First-principles data

bixbyite In2O3 (Ia-3), Sn_In–Mg_In, charge +1, spin 1/2, on the In site with 6 O at a mean 2.18 Å and the In site with 6 O at a mean 2.19 Å, about C1 symmetry, nucleus: In with 6 O at 2.13 to 2.27 Å, 4.64 Å from the atom with the most spin by DD-PBE0 on HSE06 geometries (remark: the isotropic part lacks core polarization) → ¹¹⁵In isotropic hyperfine constant -69.2 MHz, axial hyperfine parameter b for indium-115 (with A∥ = a + 2b) 3.58 MHz